Computed values

Within r2SCAN, orthorhombic lanthanum zirconium sulfide (La2ZrS5) (Pnma) is found to have a bulk modulus divided by modulus of rigidity of 2.00, a longitudinal wave velocity of 5.16 km s⁻¹, a transverse elastic wave velocity vt of 2.83 km s⁻¹, an average acoustic velocity of 3.15 km s⁻¹, a Debye temperature θD of 334 K and a κL,min of 0.76 W m-1 K-1. BaMg2Rh (Cmcm) was studied in r2SCAN (remark: metallic, and in good metals electrons carry most of the heat), where its bulk modulus divided by modulus of rigidity equals 1.81, its longitudinal wave velocity equals 3.67 km s⁻¹, its transverse elastic wave velocity vt equals 2.07 km s⁻¹, its average acoustic velocity equals 2.30 km s⁻¹, its Debye temperature θD equals 230 K and its κL,min equals 0.49 W m-1 K-1. triclinic PSScSe3 (P-1) was studied in r²SCAN+rVV10, where its valence-band density-of-states effective mass equals 2.0 m0, its effective density of states in the valence band at 300 K equals 7e+19 per cm³ and its energy separation between the two highest valence bands equals 0.32 eV. hexagonal titanium iridium phosphide (Ti6IrP2) (P-62m) was studied in r2SCAN, where its computed E_gap with SO coupling equals 0.00 eV. Within r²SCAN+rVV10, monoclinic rubidium lead zinc selenide (Rb2PbZn2Se4) (C2/m) is found to have a volume of 28.5 Å³/atom. monoclinic SSc6Se5 (C2/m) was studied in r2SCAN, where its modulus of elasticity in shear equals 51.3 GPa, its Young's modulus of elasticity equals 128 GPa, its lateral contraction ratio ν equals 0.25, its mass per unit volume equals 4.80 g cm⁻³, its bulk modulus under hydrostatic loading equals 84.4 GPa and its universal anisotropy equals 0.39. orthorhombic Rh3PtSn2 intermetallic (Pmc21) was studied in r2SCAN, where its small-sphere absorption in water over the 400–700 nm range equals 17 μm²/μm³ and its small-sphere absorption in water over the 700–1350 nm range equals 4.1 μm²/μm³. Within r²SCAN+U, monoclinic barium iron neptunium oxide (BaFeNpO5) (C2/c) is found to have a VBM offset between the two spin channels of 0.93 eV and an E_CBM(opposite spin) − E_CBM of 0.48 eV. Ta2W2O11 (R-3m) was studied in GW (G₀W₀@r²SCAN), where its computed minimum direct band gap equals 4.85 eV, its spectral weight of the quasiparticle peak at the VBM equals 0.75, its quasiparticle weight at the conduction band minimum equals 0.81, its computed E_gap with SO coupling equals 4.67 eV and its computed minimum direct band gap with spin-orbit coupling equals 4.69 eV. Within r²SCAN+U+rVV10, triclinic rubidium mercury manganese chloride (RbHg2MnCl8) (P-1) is found to have an electron effective mass at 17° from the a axis of 3.1 m0 and an effective mass of electrons at an angle of 16° to [01−1] of 9.6 m0. monoclinic Sr3Mg2Ag4 intermetallic (C2/m) was studied in r2SCAN, where its small-sphere absorption in water over the 400–700 nm range equals 35 μm²/μm³ and its small-sphere absorption in water over the 700–1350 nm range equals 4.8 μm²/μm³. triclinic C15H8O4 (P-1) was studied in r²SCAN+rVV10 shifted to the HSE06 gap, where its index of refraction at 589 nm approximately perpendicular to the bc-plane equals 1.55, its index of refraction at 12° to the b-axis for a wavelength of 589 nm equals 2.29 and its index of refraction at 589 nm for light polarized 15° from the c-axis equals 2.46. YRhAu2 (I-4m2) was studied in r2SCAN, where its R at λ = 450 nm equals 53 %, its R at λ = 550 nm equals 55 %, its R at λ = 633 nm equals 55 % and its R at λ = 650 nm equals 55 %. Y2In3 (Cmce) was studied in r2SCAN, where its bare conduction-electron plasma energy Ep equals 3.64 eV, its unscreened plasma energy (minimum over polarisation directions) equals 2.58 eV, its lowest bulk plasmon energy equals 12.16 eV, its fraction of incident sunlight absorbed by an opaque specimen equals 45 %, its VLT (10 nm film) equals 25 % and its hyperbolic window width equals 0.00 eV. Within r²SCAN+rVV10, hexagonal MoSe6Te2W3 (P-6m2) is found to have an electron DOS effective mass of 1.3 m0, an effective density of states in the conduction band at 300 K of 3.9e+19 per cm³, an energy of the next conduction band above the lowest one of 0.27 eV, a hole effective mass of 0.90 m0, a valence-band density-of-states effective mass of 1.8 m0 and an effective density of states in the valence band at 300 K of 6.3e+19 per cm³. Within r²SCAN+rVV10, monoclinic lanthanum gallium phosphide (La3GaP) (C2/m) is found to have a nearest-neighbour spacing d(Ga–Ga) of 2.67 Å and a nearest-neighbour bond length d(La–P) of 2.91 Å. orthorhombic HfZr14Ta intermetallic (Amm2) was studied in r2SCAN, where its ħω_p equals 2.32 eV, its Fermi-surface rms average of vF equals 2.07 ×10⁵ m/s, its resistivity–mean free path product (ρλ) equals 20.5 ×10⁻¹⁶ Ω m², its ωp,min equals 2.02 eV, its largest principal plasma frequency equals 2.52 eV and its ρ × λ (best axis) equals 17.9 ×10⁻¹⁶ Ω m². Bi(TeO3)F (Pca21) was studied in r2SCAN, where its modulus of elasticity in shear equals 24.3 GPa, its Young's modulus of elasticity equals 64.2 GPa, its lateral contraction ratio ν equals 0.32, its mass per unit volume equals 7.35 g cm⁻³, its bulk modulus under hydrostatic loading equals 59.8 GPa and its universal anisotropy equals 1.8. ScPd6Te (P4/mmm) was studied in r2SCAN, where its modulus of elasticity in shear equals 49.9 GPa, its Young's modulus of elasticity equals 135 GPa, its lateral contraction ratio ν equals 0.35, its mass per unit volume equals 10.4 g cm⁻³, its bulk modulus under hydrostatic loading equals 149 GPa and its universal anisotropy equals 0.20. Within r²SCAN+rVV10, triclinic C18H17FO2S (P-1) is found to have a Vzz(S) of -19.5 ×10²¹ V/m², an EFG asymmetry (S) of 0.14, a magnitude of CQ(S) of 32.8 MHz, a highest-frequency S NQR line of 16.4 MHz, a Vzz(F) of 27.3 ×10²¹ V/m² and an EFG asymmetry (F) of 0.18. Within r2SCAN, triclinic NaO9P3Pb (P-1) is found to have an E above hull of 0.0 meV atom⁻¹, an energy of cohesion of 5.10 eV atom⁻¹, a mass per unit volume of 4.16 g cm⁻³ and a heat of formation with spin-orbit effects included of -2.243 eV atom⁻¹. Within r2SCAN, hexagonal titanium tantalum sulfide (TiTa3S6) (P6322) is found to have a logarithmic volume derivative of the magnetic moment of 1.20 and a bulk modulus under hydrostatic loading of 100 GPa. Ba3(AsO4)2 (R-3m) was studied in r2SCAN, where its per-atom electron population of the occupied O(2p) states equals 5.1 and its DOS-weighted average of E − E_VBM over occupied O 2p states equals -1.63 eV. Within r2SCAN, Au6InSn (I4/mmm) is found to have a bare conduction-electron plasma energy Ep of 7.07 eV, an unscreened plasma energy (minimum over polarisation directions) of 6.88 eV, a lowest bulk plasmon energy of 9.98 eV, a plasmonic quality factor −ε1/ε2 at 633 nm of 1.1, a fraction of incident sunlight absorbed by an opaque specimen of 26 % and a VLT (10 nm film) of 27 %.